Computed values

CsO4PrSi (P2_1/m) by r²SCAN → average partial charge on cesium by Bader partitioning 0.88 e, average partial charge on praseodymium by Bader partitioning 2.24 e, average partial charge on silicon by Bader partitioning 3.28 e, average partial charge on oxygen by Bader partitioning -1.60 e
Mg2Ni2Sn (Immm) by r²SCAN → average partial charge on magnesium by Bader partitioning 1.57 e, average partial charge on nickel by Bader partitioning -1.24 e, average partial charge on tin by Bader partitioning -0.66 e
BaCu2 (P6/mmm) by r²SCAN → average partial charge on barium by Bader partitioning 1.18 e, average partial charge on copper by Bader partitioning -0.59 e
Rb2S4TaTl (I-4) by r2SCAN+rVV10 → average partial charge on rubidium by Bader partitioning 0.84 e, average partial charge on thallium by Bader partitioning 0.62 e, average partial charge on tantalum by Bader partitioning 2.08 e, average partial charge on sulfur by Bader partitioning -1.09 e
C14H11BrN2O4 (P-1) by r2SCAN+rVV10 → average partial charge on carbon by Bader partitioning 0.22 e, average partial charge on hydrogen by Bader partitioning 0.13 e, average partial charge on oxygen by Bader partitioning -0.85 e, average partial charge on nitrogen by Bader partitioning -0.50 e, average partial charge on bromine by Bader partitioning -0.04 e
Aurivillius-phase Bi4CaO15Ti4 (Cmc2_1) by r²SCAN → average partial charge on calcium by Bader partitioning 1.61 e, average partial charge on bismuth by Bader partitioning 1.99 e, average partial charge on titanium by Bader partitioning 2.31 e, average partial charge on oxygen by Bader partitioning -1.25 e
K2Mg5Pb3 (I4/mmm) by r²SCAN → average partial charge on potassium by Bader partitioning 0.74 e, average partial charge on magnesium by Bader partitioning 1.35 e, average partial charge on lead by Bader partitioning -2.75 e
V11W2 (R-3m) by r²SCAN → average partial charge on vanadium by Bader partitioning 0.12 e, average partial charge on tungsten by Bader partitioning -0.67 e
AgBi2InSe5 (Cmc2_1) by r2SCAN+rVV10 → average partial charge on silver by Bader partitioning 0.31 e, average partial charge on bismuth by Bader partitioning 1.10 e, average partial charge on indium by Bader partitioning 1.21 e, average partial charge on selenium by Bader partitioning -0.75 e
Na3O5RbW (C2/m) by r²SCAN → average partial charge on rubidium by Bader partitioning 0.84 e, average partial charge on sodium by Bader partitioning 0.87 e, average partial charge on tungsten by Bader partitioning 2.98 e, average partial charge on oxygen by Bader partitioning -1.29 e
Mg3Pt4B3 (I-43d) by r²SCAN → average partial charge on magnesium by Bader partitioning 1.67 e, average partial charge on platinum by Bader partitioning -1.13 e, average partial charge on boron by Bader partitioning -0.16 e
OS2Tm2 (P2_1/c) by r²SCAN → average partial charge on thulium by Bader partitioning 2.06 e, average partial charge on oxygen by Bader partitioning -1.42 e, average partial charge on sulfur by Bader partitioning -1.35 e
AgGa3La2Pt4 (P-4m2) by r²SCAN → average partial charge on lanthanum by Bader partitioning 1.67 e, average partial charge on platinum by Bader partitioning -1.12 e, average partial charge on silver by Bader partitioning -0.13 e, average partial charge on gallium by Bader partitioning 0.42 e
IrMg6Zn5 (P2/m) by r²SCAN → average partial charge on magnesium by Bader partitioning 1.54 e, average partial charge on iridium by Bader partitioning -3.01 e, average partial charge on zinc by Bader partitioning -1.25 e
Sc2RuPt3Si4 (P-4m2) by r²SCAN → average partial charge on scandium by Bader partitioning 1.69 e, average partial charge on ruthenium by Bader partitioning -0.91 e, average partial charge on platinum by Bader partitioning -2.29 e, average partial charge on silicon by Bader partitioning 1.11 e
Al4CaPd8 (I4/mmm) by r²SCAN → average partial charge on calcium by Bader partitioning 1.43 e, average partial charge on palladium by Bader partitioning -1.05 e, average partial charge on aluminum by Bader partitioning 1.74 e